Calculated properties

Q: What does r²SCAN give for O12Sc4Ti3 (P1, No. 1)?
A: The vibrational Helmholtz free energy at 50 K is 72 meV atom⁻¹, the vibrational Helmholtz free energy at 100 K is 71 meV atom⁻¹, the vibrational Helmholtz free energy at 200 K is 64 meV atom⁻¹, the vibrational Helmholtz free energy at 298 K is 51 meV atom⁻¹, the vibrational Helmholtz free energy at 600 K is -25 meV atom⁻¹ and the vibrational Helmholtz free energy at 1000 K is -181 meV atom⁻¹.

Q: What does r²SCAN give for As4BeSi2Zn (I-4, No. 82)?
A: The vibrational Helmholtz free energy at 50 K is 47 meV atom⁻¹, the vibrational Helmholtz free energy at 100 K is 45 meV atom⁻¹, the vibrational Helmholtz free energy at 200 K is 32 meV atom⁻¹, the vibrational Helmholtz free energy at 298 K is 9 meV atom⁻¹, the vibrational Helmholtz free energy at 600 K is -99 meV atom⁻¹ and the vibrational Helmholtz free energy at 1000 K is -301 meV atom⁻¹.

Task: estimate the r²SCAN result for Ba2O21Se2Ta6 (C2/m, No. 12).
Answer: vibrational Helmholtz free energy at 50 K 65 meV atom⁻¹, vibrational Helmholtz free energy at 100 K 63 meV atom⁻¹, vibrational Helmholtz free energy at 200 K 52 meV atom⁻¹, vibrational Helmholtz free energy at 298 K 33 meV atom⁻¹, vibrational Helmholtz free energy at 600 K -61 meV atom⁻¹ and vibrational Helmholtz free energy at 1000 K -241 meV atom⁻¹

Q: What does r2SCAN+rVV10 give for Ag2InMnSe4 (I-4, No. 82)?
A: The vibrational Helmholtz free energy at 50 K is 22 meV atom⁻¹, the vibrational Helmholtz free energy at 100 K is 14 meV atom⁻¹, the vibrational Helmholtz free energy at 200 K is -14 meV atom⁻¹, the vibrational Helmholtz free energy at 298 K is -54 meV atom⁻¹, the vibrational Helmholtz free energy at 600 K is -219 meV atom⁻¹ and the vibrational Helmholtz free energy at 1000 K is -498 meV atom⁻¹.

Task: estimate the r2SCAN+rVV10 result for In2HfSe3 (P21/m).
Answer: vibrational Helmholtz free energy at 50 K 18 meV atom⁻¹, vibrational Helmholtz free energy at 100 K 9 meV atom⁻¹, vibrational Helmholtz free energy at 200 K -22 meV atom⁻¹, vibrational Helmholtz free energy at 298 K -65 meV atom⁻¹, vibrational Helmholtz free energy at 600 K -241 meV atom⁻¹ and vibrational Helmholtz free energy at 1000 K -534 meV atom⁻¹

Q: What does r²SCAN give for CaO3Sr2 (Fddd, No. 70)?
A: The vibrational Helmholtz free energy at 50 K is 45 meV atom⁻¹, the vibrational Helmholtz free energy at 100 K is 43 meV atom⁻¹, the vibrational Helmholtz free energy at 200 K is 31 meV atom⁻¹, the vibrational Helmholtz free energy at 298 K is 10 meV atom⁻¹, the vibrational Helmholtz free energy at 600 K is -97 meV atom⁻¹ and the vibrational Helmholtz free energy at 1000 K is -296 meV atom⁻¹.

Q: What does r²SCAN give for BaCu3O4 (Cmmm)?
A: The vibrational Helmholtz free energy at 50 K is 52 meV atom⁻¹, the vibrational Helmholtz free energy at 100 K is 50 meV atom⁻¹, the vibrational Helmholtz free energy at 200 K is 37 meV atom⁻¹, the vibrational Helmholtz free energy at 298 K is 15 meV atom⁻¹, the vibrational Helmholtz free energy at 600 K is -90 meV atom⁻¹ and the vibrational Helmholtz free energy at 1000 K is -287 meV atom⁻¹.

Q: What does r²SCAN give for As2CaO6 (P-31m, No. 162)?
A: The vibrational Helmholtz free energy at 50 K is 81 meV atom⁻¹, the vibrational Helmholtz free energy at 100 K is 80 meV atom⁻¹, the vibrational Helmholtz free energy at 200 K is 74 meV atom⁻¹, the vibrational Helmholtz free energy at 298 K is 62 meV atom⁻¹, the vibrational Helmholtz free energy at 600 K is -8 meV atom⁻¹ and the vibrational Helmholtz free energy at 1000 K is -155 meV atom⁻¹.